At the GGA-PBEsol level, C5 Cr2 Hf2 Nb1 (R3m) shows an average DOS within approximately ±0.4 eV of the Fermi level of 0.440 states/eV per atom, a spin polarisation of the electronic states near the Fermi level of 25.58 % and a largest atomic spin magnetic moment of 1.228 μB. According to HISS, Si2 Ti1 Zr2 (P4/mbm) has an average DOS within approximately ±0.2 eV of the Fermi level of 0.587 states/eV per atom. At the r²SCAN level, a sheet of Sn3ZnO4 (Amm2) (2 layers) (remark: doubtful) shows an electron effective mass of 0.73 m_e. According to MACE-MPA-0 (machine-learned potential), Fe3Co6Ni2Pd4 (Cm) has a Debye temperature ΘD from the average sound velocity of 398.1 K. According to HSE, a C4 Nb1 Ta2 Ti1(1 1 0) slab (P4mm) (slab thickness = 4.4 Å) (remark: doubtful) has an E_vac − EF of 3.28 eV. According to GGA-PBEsol, Ga2 O7 Si2 (C2/m) has an electron effective mass of 0.37 m_e. At the r²SCAN+D4 level, Ca3 Ga1 In1 (Cmcm) shows an average DOS within approximately ±0.2 eV of the Fermi level of 0.462 states/eV per atom. According to r²SCAN, anti-NiAs-type niobium(III) nitride has an a-axis lattice constant of 2.970 Å and a c of 5.579 Å. As measured, it has a = 2.97, c = 5.55 Å (δ'). According to HSE, a Fe1 Si1 U1(0 1 0) slab (Pnma) (slab thickness = 7.7 Å) has an E_vac − EF of 4.15 eV. At the GGA-PBEsol level, a Pt-for-Ag substitution (Pt_{Ag}) in Ag1 Au2 Sn1 (P4/mmm) (1 in every 8 substituted) shows a substitution energy of -0.10 eV. At the HSE level, a Ga3 Nb5(1 0 1) slab (I4/mcm) (slab thickness = 9.0 Å) shows a calculated band gap of 0.00 eV. Experiment gives bulk Ga3 Nb5 (tetragonal, I4/mcm) a band gap of 0 eV (a metal, no gap). At the r²SCAN level, Ca2 Cl3 Cs2 F1 H2 (Fmmm) shows a B0 of 30 GPa.